DFT results

crystal	symmetry	theory	result
RbTlCu2Cl4	I222	r2SCAN+rVV10	me* (DOS) 3.6 m_0; conduction band effective density of states Nc at 300 K 1.7e+20 cm^-3; E_CB2 − E_CB1 1.05 eV; effective mass of holes 1.9 m_0; hole density-of-states effective mass 1.8 m_0; 300 K effective density of valence-band states NV 6.3e+19 cm^-3
Rb3MnF7	P4/mbm	r2SCAN+U	asymptotic Curie temperature 2.5 K